Calculated properties

triclinic C2H6N8O4 (P-1) was studied in r²SCAN+rVV10, where its n(C 2p) per atom summed over filled states equals 2.6, its carbon 2p band centre (filled states only, valence band top at zero) equals -5.42 eV, its n(H 1s) per atom summed over filled states equals 0.6, its hydrogen 1s band centre (filled states only, valence band top at zero) equals -6.54 eV, its n(O 2p) per atom summed over filled states equals 4.4 and its oxygen 2p band centre (filled states only, valence band top at zero) equals -3.21 eV.
triclinic C2H6TeSBr4 (P-1) was studied in r²SCAN+rVV10, where its n(C 2p) per atom summed over filled states equals 3.4, its n(H 1s) per atom summed over filled states equals 0.6, its hydrogen 1s band centre (filled states only, valence band top at zero) equals -5.15 eV, its n(Te 5s) per atom summed over filled states equals 2.0, its tellurium 5s band centre (filled states only, valence band top at zero) equals -11.11 eV and its n(Te 5p) per atom summed over filled states equals 2.9.
Sc2ZrRh3Si3 (Amm2) was studied in r2SCAN meta-GGA, where its n(Si 3p) per atom summed over filled states equals 3.0 and its occupied Si 3p band centre relative to E_F equals -3.37 eV.
Within r2SCAN meta-GGA, cubic B6 Co21 Zr2 (Fm-3m) is found to have a n(Zr 4d) per atom summed over filled states of 3.2, an occupied Zr 4d band centre relative to E_F of -2.95 eV, a n(Co 3d) per atom summed over filled states of 7.8, an occupied Co 3d band centre relative to E_F of -2.56 eV, a n(B 2p) per atom summed over filled states of 2.9 and an occupied B 2p band centre relative to E_F of -4.60 eV.
Within r²SCAN+rVV10, trigonal Cs1 I6 Na1 Th1 (P-31c) is found to have a n(Cs 5p) per atom summed over filled states of 6.0, a cesium 5p band centre (filled states only, valence band top at zero) of -6.98 eV, a n(Th 6d) per atom summed over filled states of 2.2, a n(Th 5f) per atom summed over filled states of 0.6, a thorium 5f band centre (filled states only, valence band top at zero) of -0.57 eV and a n(I 5p) per atom summed over filled states of 5.4.
monoclinic Ag5 Se5 Sn1 (C2/m) was studied in r2SCAN meta-GGA, where its n(Ag 4d) per atom summed over filled states equals 9.8, its occupied Ag 4d band centre relative to E_F equals -4.04 eV, its n(Sn 5s) per atom summed over filled states equals 1.5, its occupied Sn 5s band centre relative to E_F equals -7.31 eV, its n(Sn 5p) per atom summed over filled states equals 2.0 and its n(Se 4p) per atom summed over filled states equals 4.7.
orthorhombic Cd1 O7 Sb1 Ti1 Yb1 (Imma) was studied in r2SCAN meta-GGA, where its n(Yb 5d) per atom summed over filled states equals 1.1, its ytterbium 5d band centre (filled states only, valence band top at zero) equals -3.05 eV, its n(Yb 4f) per atom summed over filled states equals 13.1, its ytterbium 4f band centre (filled states only, valence band top at zero) equals -1.41 eV, its n(Cd 4d) per atom summed over filled states equals 9.9 and its cadmium 4d band centre (filled states only, valence band top at zero) equals -6.47 eV.
Within r2SCAN meta-GGA, rhombohedral Cd2 Ga1 Pt3 (R-3m) is found to have a n(Pt 5d) per atom summed over filled states of 9.2, an occupied Pt 5d band centre relative to E_F of -3.19 eV, a n(Cd 4d) per atom summed over filled states of 10, an occupied Cd 4d band centre relative to E_F of -8.96 eV, a n(Ga 4s) per atom summed over filled states of 1.3 and an occupied Ga 4s band centre relative to E_F of -7.21 eV.